| Compound | System | Functional | Remark | Result |
|---|---|---|---|---|
| non-crystalline HfO2 with 6.7 surface OH groups per square nanometer | reaction O-H* + Hf(NMe2)4 → O-Hf(NMe2)3* + HNMe2 (Hf(NMe2)4 = tetrakis(dimethylamido)hafnium) at a full inhibitor layer of dichlorodimethylsilane (bound by SiMe2Cl2 + H* → SiC2H6Cl* + HCl; 3.3 per nm²), simulation cell cross-section 1.19 nm² | ωB97M-V//r²SCAN+rVV10 | not checked against measurements; one patch of a glass that a learned potential made | TS energy relative to separated reactants 1.91 eV; activation barrier from the adsorbed state 2.83 eV; shift of the transition-state energy by the inhibitor, inhibited less uninhibited surface, each at its best site 4.04 eV |
| bare Cu(111) | reaction Ru(EtCp)(NC4H4) → C11H12NRu* + H* (by C-H scission; Ru(EtCp)(NC4H4) = (ethylcyclopentadienyl)(pyrrolyl)ruthenium) at a full inhibitor layer of butanethiol (bound by BuSH → C4H9S* + ½ H2; 6.1 per nm²), less one molecule per cell,, 1.48 nm² cell | r²SCAN+rVV10 | not checked against measurements | TS energy relative to separated reactants 2.26 eV; activation barrier from the adsorbed state 2.88 eV; shift of the transition-state energy by the inhibitor, inhibited less uninhibited surface, each at its best site 2.29 eV; reaction energy from the separated reactants to the adsorbed products 1.56 eV |
| bare W(110) slab | reaction [C4H9S]* + SiH(NMe2)3 → NMe2* + [C4H9S]SiH(NMe2)2 (SiH(NMe2)3 = tris(dimethylamino)silane) at a full inhibitor layer of butanethiol (bound by BuSH → C4H9S* + ½ H2; 6.1 per nm²), less one molecule per cell,, supercell area 1.48 nm², p_gas = 10 Pa | transition-state theory on rev-vdW-DF2//r²SCAN+rVV10 | not checked against measurements; from a constrained structure, not a true saddle; the reference layer relaxed to a lower form; with estimated vibrations | log10[k(250 °C)/s⁻¹] for the adsorbed precursor state reacting -34.8 |
| bare TiN(100) | reaction [C4H9S]* + MoO2(acac)2 → acac* + [C4H9S]MoO2(acac) (MoO2(acac)2 = bis(acetylacetonato)dioxomolybdenum) at a full inhibitor layer of butanethiol (bound by BuSH → C4H9S* + ½ H2; 5.6 per nm²), less one molecule per cell,, 1.78 nm² cell, gas at 10 Pa | transition-state theory on optB88-vdW//r²SCAN+rVV10 | not checked against measurements; a higher saddle may lie on the way; a structure isn't fully relaxed; from a constrained structure, not a true saddle; the reference layer relaxed to a lower form; with estimated vibrations | base-10 logarithm of the reactive sticking coefficient, 250 °C -32.3 |
| bare Ru(0001) slab | tris(acetylacetonato)ruthenium adsorbed on a full inhibitor layer of aniline (bound by aniline → C6H6N* + ½ H2; 1.9 per nm²), less one molecule per cell,, simulation cell cross-section 1.57 nm² | r²SCAN+rVV10 | not checked against measurements | molecular E_ads, negative for exothermic adsorption -3.16 eV |
| H-terminated Si(100)-(2×1), one H per surface dimer atom | reaction Si-H* + Ru(acac)2(CO)2 → Si-Ru(acac)(CO)2* + Hacac (Ru(acac)2(CO)2 = bis(acetylacetonato)dicarbonylruthenium), supercell area 2.36 nm², p_gas = 10 Pa | transition-state theory on rev-vdW-DF2//r²SCAN+rVV10 | this method missed its lab check on sticking probabilities; the saddle may be that of another motion | Arrhenius activation energy referenced to the adsorbed state at 250 °C 1.45 eV; log10[k(250 °C)/s⁻¹] for the adsorbed precursor state reacting -1.1; log10 of the back-reaction rate constant in s⁻¹ at 250 °C -0.3; base-10 logarithm of the reactive sticking coefficient, 250 °C -15.6 |
| a-MoO3 with 4.1 OH/nm² (Mo native oxide model) | reaction Ru(cymene)(chd) → Ru(cymene)* + chd (Ru(cymene)(chd) = (1,3-cyclohexadiene)(p-cymene)ruthenium), supercell area 1.46 nm², p_gas = 10 Pa | transition-state theory on optB88-vdW//r²SCAN+rVV10 | r2SCAN+rVV10 missed its lab check on sticking probabilities; a lower path may exist; an upper limit; from a constrained structure, not a true saddle; its electronic state is in doubt; one patch of a glass that a learned potential made; with estimated vibrations | log10(net TOF / s⁻¹) at 150 °C, without competing reactions -5.1; log10(net TOF / s⁻¹) at 250 °C, without competing reactions -1.8; log10(net TOF / s⁻¹) at 350 °C, without competing reactions 0.5; log10(net TOF / s⁻¹) at 450 °C, without competing reactions 1.1 |
| Cl-covered α-cristobalite SiO2(101) (Cl coverage 4.9 nm⁻²) | reaction MoCl5 → MoCl4(Cl)* + Cl* (in which the surface's Si-Cl bond parts, with what it took from the surface in brackets), simulation cell cross-section 1.63 nm² | rev-vdW-DF2//r²SCAN+rVV10 | r2SCAN+rVV10 missed its lab check on barriers | activation barrier from the adsorbed state 1.32 eV; TS energy relative to separated reactants 1.01 eV |
| bare Ru(0001) versus bare amorphous HfO2 | initial uptake of tricarbonyl(2,3-dimethylbutadiene)ruthenium with no inhibitor, precursor at 10 Pa | transition-state theory on rev-vdW-DF2//r²SCAN+rVV10 (no better than guessing on published processes) | this method missed its lab check on sticking probabilities; first steps on ideal surfaces, not a film's selectivity; one patch of a glass that a learned potential made; the limits are for a further step that takes 1 s or no time; this approach missed its lab check on selectivity; uptake on Ru(0001) may be too high | lower limit of log10 of the uptake rate on Ru(0001) divided by that on uncovered HfO2 at 150 °C 2.6; lower limit of log10 of the uptake rate on Ru(0001) divided by that on uncovered HfO2 at 250 °C 3.5; lower limit of log10 of the uptake rate on Ru(0001) divided by that on uncovered HfO2 at 350 °C 4.0; upper estimate of the decadic logarithm of the uptake-rate ratio of Ru(0001) to unterminated HfO2 at 150 °C 7.9; upper estimate of the decadic logarithm of the uptake-rate ratio of Ru(0001) to unterminated HfO2 at 250 °C 10.4; upper estimate of the decadic logarithm of the uptake-rate ratio of Ru(0001) to unterminated HfO2 at 350 °C 9.8 |
| Si0.5Ge0.5(100), with OH on each dimer's Si and H on its Ge, on alternate sides of the row | MoO2Cl2 adsorbed, 1.22 nm² cell | HSE06-D3(BJ)//r²SCAN+rVV10 | not checked against measurements; a lower, reacted state exists; one random arrangement of the alloy | molecular E_ads, negative for exothermic adsorption -1.06 eV |
| hydroxylated m-ZrO2(-111) with 4.5 × 10¹⁴ bridging OH/cm² | MoCl5 adsorbed on a full inhibitor layer of butylphosphonic acid (bound by BuPO3H2 + OH* → PC4H10O3* + H2O; 4.5 per nm²), simulation cell cross-section 1.33 nm² | HSE06-D3(BJ)//r²SCAN+rVV10 | not checked against measurements; the reference layer relaxed to a lower form | molecular E_ads, negative for exothermic adsorption -0.77 eV |
| bare Co(0001) slab | reaction CoCp(CO)2 → Co(C5H5)(CO)* + CO* (CoCp(CO)2 = dicarbonyl(cyclopentadienyl)cobalt), simulation cell cross-section 0.84 nm² | RPBE//r²SCAN+rVV10 | r2SCAN+rVV10 missed its lab check on barriers | activation barrier from the adsorbed state 0.08 eV; TS energy relative to separated reactants -0.48 eV |
| bare Rh(111) slab | reaction MoCl5 → MoCl4* + Cl* at a full inhibitor layer of butanethiol (bound by BuSH → C4H9S* + ½ H2; 7.0 per nm²), less one molecule per cell,, supercell area 0.99 nm², p_gas = 10 Pa | transition-state theory on optB88-vdW//r²SCAN+rVV10 | not checked against measurements; an inhibitor lifts off the surface, over an unknown barrier; each molecule is taken to wait as the bound ion; from a constrained structure, not a true saddle; includes a rearrangement of the surface; its electronic state is in doubt; r2SCAN+rVV10's magnetism here may be an artefact; the inhibitors move aside, over an unknown barrier; the reference layer relaxed to a lower form; the top may be a constrained point on the way into the layer; with estimated vibrations | log10 of the back-reaction rate constant in s⁻¹ at 400 °C -13.8; base-10 logarithm of the reactive sticking coefficient, 400 °C -24.1 |
| pristine C54-TiSi2(001) | tetrakis(dimethylamido)hafnium adsorbed on a full inhibitor layer of acetic acid (bound by AcOH → C2H3O2* + H*; 3.2 per nm²), less one molecule per cell,, simulation cell cross-section 1.57 nm² | r²SCAN+rVV10 | the slab has a lower form | d(Hf_ads–Si_surf), shortest 2.96 angstrom; z(Hf, precursor) − z(top heavy atom, undisturbed layer) -1.3 angstrom; net molecular charge in the adsorbed state (Bader partitioning) -0.04 e |
| TiN(111), with a full layer of NH in the places of the next N versus amorphous SiO2 with 4.1 OH per nm² | initial uptake of (cyclopentadienyl)tris(dimethylamido)hafnium with no inhibitor, precursor at 10 Pa | transition-state theory on rev-vdW-DF2//r²SCAN+rVV10 (no better than guessing on published processes) | this method missed its lab check on sticking probabilities; first steps on ideal surfaces, not a film's selectivity; one patch of a glass that a learned potential made; the slab has a lower form; this approach missed its lab check on selectivity; uptake on NH-covered TiN may be too high | log10 of the uptake rate on NH-covered TiN over that on SiO2 at 150 °C -22.4; log10 of the uptake rate on NH-covered TiN over that on SiO2 at 250 °C -19.9; log10 of the uptake rate on NH-covered TiN over that on SiO2 at 350 °C -18.2 |
| bare Ir(111) slab | reaction Hf(NMe2)4 → C8H23HfN4* + H* (by C-H scission; Hf(NMe2)4 = tetrakis(dimethylamido)hafnium) at a full inhibitor layer of aniline (bound by aniline → aniline*; 1.3 per nm²), simulation cell cross-section 1.59 nm² | r²SCAN+rVV10 | an unconfirmed saddle | reacting C–H bond distance at the saddle point 1.54 angstrom; reacting H–Ir bond distance at the saddle point 1.62 angstrom; reacting C–Ir bond distance at the saddle point 2.39 angstrom |
| non-crystalline RuO2 skin on Ru(0001) carrying 3.8 OH groups per nm² (native oxide of ruthenium, modelled) | pentakis(dimethylamido)tantalum adsorbed, simulation cell cross-section 1.57 nm² | r²SCAN+rVV10 | one patch of a glass that a learned potential made | adsorption-induced dipole moment per cell, positive if its positive end points away from the surface 1.04 e Å; change in work function upon adsorption -1.19 eV; zero-point energy correction to the adsorption energy 0.12 eV; harmonic ΔS of adsorption at 250 °C and 1 bar -258 J/(mol K) |
| hydroxylated wurtzite ZnO(0001) (5.6 bridging OH/nm²) | reaction MoCl5 → MoCl4* + Cl* at a full inhibitor layer of aniline (bound by aniline + OH* → C6H6N* + H2O; 4.9 per nm²), less one molecule per cell,, supercell area 1.44 nm², p_gas = 10 Pa | transition-state theory on rev-vdW-DF2//r²SCAN+rVV10 | not checked against measurements; from a constrained structure, not a true saddle; the adsorbed precursor is ionized, so this holds only at about one per cell; the inhibitors move aside, over an unknown barrier; the polar slab has an unscreened field; the top may be a constrained point on the way into the layer; the top of the way in, as none of the reaction's own was located; with estimated vibrations | Arrhenius activation energy referenced to the adsorbed state at 400 °C 0.70 eV; log10[k(400 °C)/s⁻¹] for the adsorbed precursor state reacting 7.0; log10 of the forward rate per site in s⁻¹ at 400 °C, ignoring the reverse reaction -0.4 |
| adsorbate-free (010) face of NiSi (Miller indices referred to the Pnma cell with b shortest) | reaction MoO2Cl2 → MoO2Cl* + Cl*, supercell area 1.13 nm², p_gas = 10 Pa | transition-state theory on optB88-vdW//r²SCAN+rVV10 | r2SCAN+rVV10 missed its lab check on sticking probabilities; a higher saddle may lie on the way; a structure isn't fully relaxed; includes a rearrangement of the surface; its electronic state is in doubt; the adsorbed molecule has a nearly broken bond; the path was followed in a higher electronic state; the product can fall back, so it assumes a further step that takes 1 s; the saddle may be that of another motion; the slab has a lower form | log10(net TOF / s⁻¹) at 150 °C, without competing reactions -1.3; log10(net TOF / s⁻¹) at 250 °C, without competing reactions 1.3; log10(net TOF / s⁻¹) at 350 °C, without competing reactions 1.9; log10(net TOF / s⁻¹) at 450 °C, without competing reactions 1.7 |
| bare cubic TaN(100), distorted | reaction Ta(NMe2)5 → Ta(NMe2)4* + NMe2* (Ta(NMe2)5 = pentakis(dimethylamido)tantalum) at a full inhibitor layer of acetic acid (bound by AcOH → C2H3O2* + ½ H2; 5.2 per nm²), less one molecule per cell,, 1.54 nm² cell | r²SCAN+rVV10 | not checked against measurements; a product has no bond to the surface, and might desorb; its electronic state is in doubt; the ideal slab's distortion is peculiar to this cell | reaction energy from the separated reactants to the adsorbed products -0.88 eV |
| bare Mo(110) slab | reaction [C7H5O2]* + MoCl5 → Cl* + [C7H5O2]MoCl4* at a full inhibitor layer of benzoic acid (bound by PhCOOH → C7H5O2* + ½ H2; 2.0 per nm²), supercell area 1.54 nm², p_gas = 10 Pa | transition-state theory on rev-vdW-DF2//r²SCAN+rVV10 | not checked against measurements; a higher saddle may lie on the way; no saddle was found; the product can fall back, so it assumes a further step that takes 1 s; the products lie above the transition state; with estimated vibrations | log10(net TOF / s⁻¹) at 250 °C, without competing reactions -3.8; log10(net TOF / s⁻¹) at 400 °C, without competing reactions -3.5; log10(net TOF / s⁻¹) at 550 °C, without competing reactions -5.3 |
| bare Pt(111) slab | reaction [C5H4N]* + MoO2Cl2 → Cl* + [C5H4N]MoO2Cl* at a full inhibitor layer of pyridine (bound by pyridine → C5H4N* + ½ H2; 4.2 per nm²), simulation cell cross-section 1.67 nm² | optB88-vdW//r²SCAN+rVV10 | not checked against measurements | reaction energy from the separated reactants to the adsorbed products 0.42 eV |
| wurtzite CoO(0001) with 5.7 bridging OH per nm² (a model of cobalt's native oxide) | reaction [C6H6N]* + Ru(tmm)(CO)3 → [C6H6N]Ru(tmm)(CO)2* + CO (Ru(tmm)(CO)3 = tricarbonyl(trimethylenemethane)ruthenium) at a full inhibitor layer of aniline (bound by aniline + OH* → C6H6N* + H2O; 3.6 per nm²), 1.40 nm² cell | rev-vdW-DF2//r²SCAN+rVV10 | not checked against measurements; from a constrained structure, not a true saddle; this method nearly closes the oxide's gap | TS energy relative to separated reactants 3.76 eV; activation barrier from the adsorbed state 4.33 eV |
| bare WC(0001), W-terminated | Mo(CO)6 adsorbed, supercell area 0.88 nm², p_gas = 10 Pa | transition-state theory on r²SCAN+rVV10 | not checked against measurements | log10 θeq of the intact molecule at 250 °C, neglecting reactions 0.0 |